{"compound": "SnGaYAg", "space_group": "Pmmm", "method": "HSE", "D(E) averaged from about 0.2 eV below to about 0.2 eV above E_F [states/eV per atom]": 0.308, "mean Fermi velocity ⟨v_F⟩ [10⁵ m/s]": 8.803}
{"compound": "Hf3Se2", "space_group": "I4/mmm", "method": "HSE", "D(E) averaged from about 0.2 eV below to about 0.2 eV above E_F [states/eV per atom]": 0.249}